DFT results

## Fe₃Al (No. 166)
DFT (r2SCAN) results
interband contribution to ε_2 at 0.5 eV: 52
interband contribution to ε_2 at 0.75 eV: 49
interband contribution to ε_2 at 1 eV: 41
interband contribution to ε_2 at 1.25 eV: 33
interband contribution to ε_2 at 1.5 eV: 27
interband contribution to ε_2 at 2 eV: 20

## Y5Zn4Al (P4/mmm)
DFT (r2SCAN) results
CIELAB lightness L*: 77
redness (a*): 1
CIELAB b*: 0.00
C*_ab: 1